## ZnCd4Se2Te3 (R3m)
HSE06 results
theoretical smallest direct gap: 0.958 eV
hole mass (harmonic mean over directions): 0.263 m_e

## SnTiTe6 (Pm)
rVV10 results
density: 6.198 g/cm³
mean distance to the nearest neighbour: 2.873 Å
lattice constant a: 6.090 Å
lattice constant b: 3.834 Å
lattice constant c: 10.70 Å
β of the conventional cell: 90.10 °

## Ni2PdW (I-4m2)
MACE-MPA-0 (machine-learned potential) results
volume: 13.1 Å³ per atom

## CaBa2B2O6 (C2/m)
r2SCAN results
static permittivity: 11.8

## CsHSe (I4mm)
vdW-DF2 results
volume: 35.9 Å³ per atom

## BiSbSTeSe (Cm)
rVV10 results
volume: 30.1 Å³ per atom

## GaPtZr (P63/mmc)
MACE-MPA-0 (machine-learned potential) results
volume: 17.5 Å³ per atom

## ZrLa2SrO6 (R-3)
HSE06 results
theoretical smallest direct gap: 5.766 eV

## Cu2BaP2 (I4/mmm)
PBEsol results
lowest optical phonon at the zone centre (negative if imaginary): 79.57 cm⁻¹
resistivity from phonons at 300 K (in the basal plane): 22.79 μΩ cm
resistivity from phonons at 300 K (along c): 41.49 μΩ cm
electron-phonon coupling constant λ: 0.545
electrons' mean free path at 300 K: 5.426 nm

## Mg6Ni3RhCo2 (Immm), -2% biaxial strain in the (001) plane
r2SCAN+SOC results
volume: 13.3 Å³ per atom

## LuMgNO (P4/mmm)
PBEsol results
volume: 11.8 Å³ per atom

## Ca3SrK2Rb2Sb4 (Fmm2)
PET-OMat-S (machine-learned potential) results
energy of formation: -0.78 eV per atom